Simulation summary

Q: What does transition-state theory on optB88-vdW//r²SCAN+rVV10 (no better than guessing on published processes) give for the initial uptake of bis(cyclopentadienyl)dimethylhafnium after the inhibitor trimethoxy(propyl)silane (100 Pa; a full layer wherever it stays) on bare copper(111) versus amorphous HfO2, OH coverage 6.7 nm⁻² (precursor at 10 Pa) (remark: r2SCAN+rVV10 missed its lab check on sticking probabilities; first steps on ideal surfaces, not a film's selectivity; one patch of a glass that a learned potential made; the limits are for a further step that takes 1 s or no time; this approach missed its lab check on selectivity)?
A: The lower limit of log10 r_uptake(Cu(111)) − log10 r_uptake(HfO2) at 150 °C is 31.3 and the upper limit of the common logarithm of the uptake rate on Cu(111) divided by that on HfO2, 150 °C is 37.1.